Within DFT-HSE06, a zinc dopant on an aluminum site in ordered Ga₀.₂₅Al₀.₇₅P (P4̄3m) (chemically ordered alloy) (remark: a further charge may be stable; not checked against measurements) is found to have a max. stable charge state q of 0.00 e and a lowest value of q among the stable charge states of -1 e. An iron dopant on a zinc site in ordered Mg₀.₅Zn₀.₅O (Pmc2₁) (chemically ordered alloy) was studied in r²SCAN with HSE06 band edges (remark: a further charge may be stable; this method missed its lab check), where its max. stable charge state q equals 1 e and its lowest value of q among the stable charge states equals 0.00 e. A silicon dopant on a sulfur site in ordered GeSe₀.₂₅S₀.₇₅ (P1̄) (alloy with ordered site occupancy, 2i crystallographic site with 3 adjacent germanium atoms, 2.44 Å away on average) was studied in DFT-HSE06 (remark: a further charge may be stable; a charge may not be stable), where its max. stable charge state q equals 4 e. Se on O's site in wurtzite BeO (P63mc) was studied in r²SCAN with HSE06 band edges (remark: a further charge may be stable; the carriers may be the host's own; a charge may not be stable), where its max. stable charge state q equals 6 e. A rhodium dopant on a gallium site in 3C-gallium monophosphide was studied in r²SCAN with HSE06 band edges (remark: a charge may not be stable), where its max. stable charge state q equals 2 e. Within DFT-HSE06, interstitial Si in Ga3AlP4 (P-43m) (an ordered alloy) (remark: a lower state may be missing; the guest may have taken a host atom's site; this method missed its lab check) is found to have a max. stable charge state q of 4 e. An iron interstitial defect in rhombohedral perovskite lanthanum aluminium oxide was studied in DFT-HSE06 (remark: a lower state may be missing; this method missed its lab check), where its max. stable charge state q equals 3 e and its lowest value of q among the stable charge states equals 0.00 e. An yttrium dopant on a zirconium site in monoclinic zirconium(IV) oxide (P2₁/c) was studied in DD-RSH-CAM (remark: this method missed its lab check), where its max. stable charge state q equals 1 e and its lowest value of q among the stable charge states equals -1 e.